Calculated properties

compound & symmetry & system & functional & result \\
\hline
Si5C3 & P-43m & - & PET-MAD-S 1.6 (machine-learned potential) & lowest zone-center optical phonon frequency (negative if imaginary) 275.1 cm^-1 \\
PtNi$_3$Al$_4$ & P4/mmm, No. 123 & biaxially strained by +2.4% in the (001) plane, cell otherwise fixed & DFT-r2SCAN & N(E$_F$) 0.415 states/eV per atom \\
MgNiF$_4$ & Cmmm, No. 65 & - & DFT-PBE & maximum site-projected spin moment 1.704 μB \\
ordered TiSi$_{0.5}$Ge$_{0.5}$ & Pmmm, No. 47 & - & DFT-r2SCAN & near-Fermi-level density of states (DOS, window half-width ≈ 0.2 eV) 0.521 states/eV per atom \\